Task: estimate the rev-vdW-DF2 result for bond scission in Ta(NH₂)(HI)* to give Ta(NH₂)* and HI* on the N-terminated ε-TaN(101̄1) slab.
Answer: Ta-I distance in the transition state (breaking bond) 3.12 Å, magnitude of the transition state's imaginary frequency (rigid slab) 22 cm-1, net Bader charge on the adsorbate in the transition state 0.63 e and zero-point correction to the forward barrier -0.06 eV